Within r²SCAN, TbPdGe (Pnma, #62) is found to have a compression modulus of 114 GPa.
Within HSE, SmInS3 (Pnma, #62) (remark: 4f levels left out) is found to have a calculated band gap of 1.66 eV.